Computed values

- adsorbed Sn_4 cluster on the clean (001) surface of C54-type TiSi₂, most stable configuration found, no reaction with the surface: PBEsol (remark: the same calculation in r2SCAN+rVV10 missed its lab check; a cluster changed between flat and heaped in this method; the thin slab distorts; the surface is metastable, as it has a lower form) energy per atom to break the cluster up completely into isolated adatoms on the surface -0.07 eV, binding energy relative to separate adsorbed clusters of 2 and 2 atoms (positive if bound) -0.19 eV
- O_i below the Mo/Si-terminated tetragonal MoSi₂(110) surface (subsurface interstitial), most favorable subsurface site in the 2.15–4.3 Å depth range for the most weakly adsorbed atom at a coverage of 5.6 O atoms per nm² (3 per supercell), the rest left on the surface: rev-vdW-DF2 O height above the topmost atoms of the clean surface -3.33 angstrom, shortest O–Si distance 1.80 angstrom, shortest O–Mo distance 2.08 angstrom, distance from O to its nearest O neighbor in the adlayer 5.12 angstrom, Bader effective charge of O -1.60 e
- (101) surface of α-cristobalite SiO₂ with 4.9 Q³ silanols/nm², band of the antisymmetric C-H stretch of CH2 bonded to two C (2 modes per cell) at the reacting site after the step O-H* + SiMe3(NC4H8) → O-SiMe2(NC4H8)* + CH4, 1.6 nm² surface cell: r²SCAN+rVV10 (remark: not checked against measurements; the product may have lower forms) surface-normal component of the infrared intensity per cell 15 km/mol
- amorphous Ga-Zn-O with Ga:Zn = 2:1, O atom (bonded to 4 Ga; to 3 Ga without the defect; 3.50 Å from the defect) at an O vacancy (charge +2; the missing O was bonded to 3 Ga; nearest metals Ga at 1.9 Å, Ga at 1.9 Å, Ga at 2.1 Å, Ga at 3.2 Å and Zn at 3.5 Å): HSE06 on r²SCAN geometries (remark: such values missed their lab check; a learned potential made the glass; includes a lasting rearrangement of the glass) ¹⁷O NMR quadrupolar coupling parameter C_Q 3.68 MHz
- isolated S adatom on Pd(111): RPBE (remark: not checked against measurements; the slab's magnetism may be an artefact) adatom binding energy relative to the free atom (negative = bound) -4.550 eV
- amorphous indium gallium zinc oxide with an atomic ratio of In:Ga:Zn = 3:1:2, In atom (bonded to 6 O; 3.96 Å from the defect) at interstitial H (charge +1; as a hydroxyl; nearest metals In at 2.5 Å, Ga at 2.5 Å, In at 2.6 Å, In at 2.7 Å and Zn at 2.8 Å): LAK on r²SCAN geometries (remark: such values missed their lab check, which had only other elements; a learned potential made the glass) indium-115 quadrupolar coupling C_Q -264 MHz
- the reaction MoHCp(CO)3* → MoHCp(CO)2* + CO* on Mo(110) precovered with 9.1 CO per nm², 1.75 nm² cell: optB88-vdW//rev-vdW-DF2 (remark: the same calculation in rev-vdW-DF2 missed its lab check on clean surfaces' barriers; the saddle has no imaginary mode on a rigid slab; any barrier to entering the layer is left out) TS energy vs. gas-phase reactant -3.85 eV
- a single W adatom on Cu(111) with Ge in a quarter of its top layer: transition-state theory on PBEsol (remark: not checked against measurements; the adatom is metastable, as it's lower once it enters or rearranges the surface; functionals disagree on its spin; the added element's arrangement is assumed; the prefactor is assumed, and may be tenfold off; only a scale, as the barrier is under 3 kT) hop frequency per pathway in the easiest direction at 100 °C 6.7e+11 s⁻¹, hop frequency per pathway in the easiest direction at 250 °C 1.9e+12 s⁻¹, hop frequency per pathway in the easiest direction at 400 °C 3.6e+12 s⁻¹
- a 3-atom Fe cluster on Si(111), with one H on each top Si atom, lowest form found, including any reaction with the surface: r²SCAN+rVV10 (remark: an atom lies within the surface; the lowest form lies wholly beneath the top layer; it reacts with the surface, and a lower structure may well be missing) minimum Fe–Fe distance within the cluster 2.58 angstrom, d_min to surface Si 2.31 angstrom, total Hirshfeld spin moment of the cluster 1.9 μ_B, adhesion energy from a single-point free-cluster reference at the supported geometry (positive if bound) 7.06 eV
- InGaZnO₄ with an amorphous structure, Zn atom (bonded to 4 O; 2.96 Å from the defect) at an O vacancy holding one H (charge -1; as H on metal; the missing O was bonded to 2 Ga and 1 Zn; nearest metals Ga at 1.4 Å, Zn at 1.9 Å, Ga at 2.3 Å, Ga at 3.0 Å and Zn at 3.4 Å): r2SCAN (remark: such values missed their lab check; a learned potential made the glass; it may ionize in a larger cell; metals trap two of the electrons, and in HSE06 such forms are almost never as stable as charge +1) ⁶⁷Zn quadrupole coupling C_Q (eQV_zz/h) 18.4 MHz, electric field gradient asymmetry parameter 0.85
- reaction C2H2* → 2 CH* on Al/Cu-terminated θ-CuAl2(101): optB88-vdW//rev-vdW-DF2 (remark: the same calculation in rev-vdW-DF2 missed its lab check; the saddle has no imaginary mode on a rigid slab) forward barrier E_a,fwd, referenced to the adsorbed reactant 1.63 eV, TS energy vs. gas-phase reactant -0.40 eV
- Fe on Ga's site with added H near the interface of Al2O3 on GaN(0001), distance from interface 1 3.4 Å, within GaN, (0001) Ga-face in contact with Al₂O₃: HSE06 (remark: one site in one model) net spin moment, q = 0 4 μ_B, maximum on-site spin moment from Hirshfeld partitioning, on Fe, charge state 0 3.50 μ_B